At the r²SCAN+rVV10 level, magnesium phosphide (Mg3P2) (R-3c, rhombohedral) shows a minimum optical phonon frequency at q = 0 of 153 cm⁻¹ and a frequency of the highest optical mode at the Γ point (LO–TO splitting included) of 419 cm⁻¹. At the r²SCAN+rVV10 level, BaBr6Ge2 (P4/mmm, tetragonal) shows a density of 3.95 g/cm3 and a cohesion energy of 3.26 eV atom⁻¹. According to r2SCAN, BIrLa (Cmce, orthorhombic) has a density of 9.92 g/cm3, a signed distance to the hull of all other phases (positive above) of 25 meV atom⁻¹, a cohesion energy of 6.50 eV atom⁻¹ and an electronic DOS g(E_F) of 0.45 per eV per atom. At the r²SCAN+rVV10 level, BaS3Ta (P63/mmc, hexagonal) shows a magnetic moment per atom of 0.0 μB per atom. At the r2SCAN level, CF2Ho2 (P-3m1, trigonal) (remark: 4f moments left out) shows a magnetic moment per atom of 0.0 μB per atom. At the rev-vdW-DF2 level, sodium lanthanum titanate (NaLaTi2O6) (R32, rhombohedral) shows a magnetic moment per atom of 0.0 μB per atom. At the r2SCAN level, Au2CdO4 (I41/a, tetragonal) shows an atomic volume of 13 Å³ per atom. At the PBEsol level, CuLaMgNi3 (R3m, rhombohedral) shows a lowest principal resistivity ρ_min at 300 K (phonon scattering only) of 19.60 μΩ-cm, a maximum-to-minimum directional resistivity ratio of 1.70, a phonon-limited electrical resistivity at 77 K from the Ziman formula of 4.47 μΩ-cm, a phonon-limited (1/ρ)(dρ/dT) at T = 300 K of 0.36 % per K, a Drude scattering time τ at 300 K of 38.7 fs and an unscreened plasma energy ħω_p calculated with the PBEsol functional of 2.16 eV. At the r²SCAN+rVV10 level, Bi2Br2O4Te (I4/mmm, tetragonal) shows a minimum optical phonon frequency at q = 0 of -227 cm⁻¹ and a frequency of the highest optical mode at the Γ point (LO–TO splitting included) of 538 cm⁻¹. According to r²SCAN+rVV10, AlCuP4Sn2 (I-4, tetragonal) has an atomic volume of 22 Å³ per atom. At the an independent-particle absorption spectrum (r²SCAN, shifted to HSE06's gap) level, Au2H6KNa (I-4m2, tetragonal) (remark: by direct transitions alone, 0.05 eV above the indirect gap) shows an absorption onset (α = 1 μm⁻¹) of 1.73 eV. According to r2SCAN, CuGaSr (P-6m2, hexagonal) has a heat of formation of -0.3 eV atom⁻¹. At the PBEsol level, HgRhSr2 (Fm-3m, cubic) (wavelength: 633, thickness: 10) shows a smallest principal value of ħω_p of 5.16 eV, a ratio of the second-largest to the largest principal plasma energy of 1, an optical reflectivity at a wavelength of 633 nm of 63 %, a localized surface plasmon resonance quality factor −ε_1/ε_2 at 633 nm of 0.65, a CIELAB lightness of 82 and a redness (a*) of -1. At the r²SCAN+rVV10, from the optical spectrum level, BaBiTl6 (Fm-3m, cubic) shows a free-carrier plasma energy of 4.63 eV. According to r2SCAN, antimony thiophosphate (SbPS4) (P-1, triclinic) has a high-frequency dielectric constant of 6.79. According to r²SCAN, of the electrons alone, at long wavelengths, alpha-calcium pentafluoroaluminate (C2/c, monoclinic) has a birefringence δ of 0.005 and a refractive index (RI) of 1.401. According to r2SCAN, CuNbO3 (R3c, rhombohedral) has an electron density-of-states effective mass of 3.06 m₀, an electron effective mass in the lightest direction of 0.61 m₀, a largest principal value of the conduction-band effective mass tensor of 1.32 m₀, an energy separation to the next conduction band at the CBM of 0.76 eV, a hole density-of-states effective mass of 11.36 m₀ and a hole effective mass in the lightest direction of 2.89 m₀. According to r²SCAN+rVV10, InLiSnTe4 (I-4, tetragonal) has a heat of formation of -0.5 eV atom⁻¹. According to r2SCAN, Au4Ba2H (P-6m2, hexagonal) has a r2SCAN electron-phonon resistivity at 300 K in the lowest-resistivity direction of 24.13 μΩ-cm, a resistivity ratio of the least conductive to the most conductive direction at the r2SCAN level of 7.2, an electrical resistivity due to phonon scattering at 77 K, calculated with Ziman's formula and the r2SCAN functional of 7.09 μΩ-cm, a phonon-limited temperature coefficient of resistivity α (r2SCAN, 300 K) of 0.373 % per K, a τ_Drude (300 K, r2SCAN) of 12.5 fs and an unscreened plasma frequency ω_p from the r²SCAN functional of 3.39 eV. At the r2SCAN level, Co3Ge2Y (P6/mmm, hexagonal) shows a computed band gap E_g of 0.0 eV. At the r2SCAN level, MgPdSn (P-62m, hexagonal) shows a computed band gap E_g of 0.0 eV. At the r2SCAN level, InSbTe2 (I41/amd, tetragonal) shows a magnetic moment per atom of 0.0 μB per atom. According to HSE06, RbCrSCl (P4/nmm) has a computed band gap E_g of 2.1 eV. At the PBEsol level, Rh3Sn (Pm-3m, cubic) shows an electron-phonon-coupling-weighted log-average phonon energy of 15.4 meV, an intrinsic London penetration depth of 50 nm, a ξ_clean of 172 nm, a superconducting gap anisotropy on the Fermi surface of 64 % and a product λ⟨ω²⟩ of EPC constant and mean square phonon frequency of 163 meV².